HSE12+SOC gives SrSbN (P21/m) a calculated energy band gap of 0.00 eV.